Calculations on a rock-salt MgO supercell with 1 of its 16 Mg atoms replaced by Cd (zero stress, Im-3m, pseudocubic axes a ≤ b ≤ c) with DFT-PBEsol (remark: the same calculation in r2SCAN+rVV10 missed its lab check) yield a soft-mode frequency (E ∥ a) of 326 cm^-1, a soft TO mode frequency for E ∥ b of 326 cm^-1, a c-axis soft-mode frequency of 326 cm^-1, a soft-mode fraction of the ionic dielectric constant along a of 0.32, a proportion of the ionic dielectric response along b arising from the soft phonon of 0.32 and a relative contribution of the soft mode to the lattice dielectric constant along c of 0.32. Calculations on (P, N) co-doped rutile TiO$_2$ with 1 P replacing Ti and 1 N replacing O in 16 formula units (stress-free Cm structure, most stable atomic arrangement found, ideal rutile cell setting (a ≤ b)) with DFT (LDA) (remark: the same calculation in r2SCAN+rVV10 missed its lab check; the rutile cell is partly reconstructed; the rutile cell can't hold a distortion that may lower it; the cell is polar, so this may be a frozen ferroelectric's response; undoped rutile TiO2 comes out much too soft) yield a soft-mode frequency (E ∥ a) of 160 cm^-1, a soft TO mode frequency for E ∥ b of 139 cm^-1, a c-axis soft-mode frequency of 91 cm^-1, a soft-mode fraction of the ionic dielectric constant along a of 0.13, a proportion of the ionic dielectric response along b arising from the soft phonon of 0.14 and a relative contribution of the soft mode to the lattice dielectric constant along c of 0.22. With DFT (LDA), we obtain for Ge-doped rock-salt MgO with 2 Mg vacancies (2 Ge for Mg in 16 formula units) (lowest-energy configuration found, zero stress, space group P4/mmm, pseudocubic axes with a ≤ b ≤ c) (remark: the same calculation in r2SCAN+rVV10 missed its lab check; functionals disagree on whether it's polar) a soft-mode frequency (E ∥ a) of 47 cm^-1, a soft TO mode frequency for E ∥ b of 324 cm^-1, a c-axis soft-mode frequency of 324 cm^-1, a soft-mode fraction of the ionic dielectric constant along a of 0.95, a proportion of the ionic dielectric response along b arising from the soft phonon of 0.12 and a relative contribution of the soft mode to the lattice dielectric constant along c of 0.12. Calculations on a (110)-oriented SrTiO$_3$/SrZrO$_3$ perovskite superlattice (2:2 layering, zero stress, Pc, pc axes labelled a ≤ b) with DFT-PBEsol (remark: the same calculation in r2SCAN+rVV10 missed its lab check; the cell is polar, so this may be a frozen ferroelectric's response; omits the quantum motion that keeps real SrTiO3 non-polar) yield a soft-mode frequency (E ∥ a) of 64 cm^-1, a soft TO mode frequency for E ∥ b of 64 cm^-1, a c-axis soft-mode frequency of 140 cm^-1, a soft-mode fraction of the ionic dielectric constant along a of 0.15, a proportion of the ionic dielectric response along b arising from the soft phonon of 0.15 and a relative contribution of the soft mode to the lattice dielectric constant along c of 0.14.